* hexagonal La2O3 (P-3m1), Y on La's site next to interstitial O, charge -1, spin 1/2, about Cs symmetry: PBEsol on HSE06 geometries (remark: this charge is never the stable one) net unpaired spin on all lanthanum atoms combined 0.00 electrons, net unpaired spin on all oxygen atoms combined 0.99 electrons, net unpaired spin on all yttrium atoms combined 0.00 electrons